Crystal, Case, Theory, Remark, ¹⁷O QCC (C_Q) [MHz], EFG asymmetry parameter η
non-crystalline InGaZnO4 formed by cooling at 270 kelvin per picosecond, "O atom (bonded to 2 Ga and 1 Zn at 1.84 to 2.03 Å), defect-free, quenched sample 6", r²SCAN, such values missed their lab check; a learned potential made the glass, 5.32, 0.28